According to DFT-LDA, the tantalum vanadium selenide TaV₅Se₄ (Cmmm) (remark: doubtful: it includes the strain energy of another functional's geometry) has a Ta₃Se₂–V₃Se₂ mixing energy (I4/mmm endmembers as reference) of 16.94 meV per atom.